Computed values

Al3Rh2Ru [P4/mmm] was studied in AM05 (remark: doubtful: it includes the strain energy of another functional's geometry), where its formation energy from the elements equals -0.96 eV atom⁻¹.

Within PET-OMat-S (machine-learned potential), Ti8Cr [I4/mmm] is found to have a formation energy from the elements of 0.07 eV atom⁻¹.

AgBGeO4 [I-4] was studied in MACE-MPA-0+D3(BJ) (machine-learned potential), where its formation energy from the elements equals -1.70 eV atom⁻¹.

Within LAK, As2Ga6NP3 [Pm] (remark: doubtful: it includes the strain energy of another functional's geometry) is found to have a formation energy from the elements of -0.42 eV atom⁻¹.

Al3As2BP2 [Cmm2] was studied in rev-vdW-DF2 (remark: doubtful: it includes the strain energy of another functional's geometry), where its formation energy from the elements equals -0.34 eV atom⁻¹.

MnCo3 [R-3m] was studied in DFT-PBEsol (remark: doubtful), where its formation energy from the elements equals 0.02 eV atom⁻¹.

Within r2SCAN+rVV10, MnO4Ti [P21/c] (remark: doubtful: it includes the strain energy of another functional's geometry) is found to have a formation energy from the elements of -2.74 eV atom⁻¹.

Within DFT (r2SCAN), Mg2O4SnZn [C2/m] is found to have a formation energy from the elements of -1.94 eV atom⁻¹.

Within DFT (r2SCAN), Au3Ti [Pmmn] is found to have a formation energy from the elements of -0.36 eV atom⁻¹.

Within DFT (r2SCAN), Ba2CuPtSb2 [P-6m2] is found to have a formation energy from the elements of -0.98 eV atom⁻¹.

O7TaY3 [Cmcm] was studied in hybrid DFT (HSE06) (remark: doubtful: it includes the strain energy of another functional's geometry), where its formation energy from the elements equals -3.62 eV atom⁻¹.

Within DFT (LDA), silver bismuth telluride (AgBiTe2) [R3m] is found to have a formation energy from the elements of 0.07 eV atom⁻¹.

Within WC, GeLuO6Te [P312] (remark: doubtful: it includes the strain energy of another functional's geometry) is found to have a formation energy from the elements of -1.93 eV atom⁻¹.

Within r2SCAN+rVV10, CuIr2Pt [P4/mmm] is found to have a formation energy from the elements of 0.17 eV atom⁻¹.

Within DFT (r2SCAN), Ca3O3Ta2Te4 [P63] is found to have a formation energy from the elements of -1.90 eV atom⁻¹.

MoNiSi7W3 [Pmm2] was studied in DFT (r2SCAN) (remark: doubtful: it includes the strain energy of another functional's geometry), where its formation energy from the elements equals 0.18 eV atom⁻¹.